Computed values

Within r2SCAN, an unsupported 0.44-nm-thick nanosheet with (100) faces, made of cobalt monosilicide (CoSi) (P2$_1$3, #198) (thickness 8 atomic layers, two mixed Co/Si surfaces, each cut 1.32 Å above the underlying Co/Si layer) (remark: not checked against measurements; magnetic here, unlike the bulk, perhaps spuriously) is found to have an excess energy over the bulk crystal (0 K) of 0.755 eV/atom and an excess energy per nominal surface area (0 K) of 2.52 J/m².
a free-standing (101) slab of tetragonal (P42/nmc) HfO$_2$ with 6 cation layers (indexed on a 3.6 × 3.6 × 5.2 Å cell, bare, doped with 1 Zr for Hf per 45 Å² cell, dopants in the second cation layer) was studied in r2SCAN+rVV10 (remark: not checked against measurements; the doped film is only metastable; the k-mesh can miss a band edge), where its ionisation energy (face near the dopants) equals 7.16 eV, its ionisation energy (far face) equals 7.15 eV, its electron affinity (face near the dopants) equals 2.56 eV, its electron affinity (far face) equals 2.56 eV and its calculated band gap (counting any surface states) equals 4.60 eV.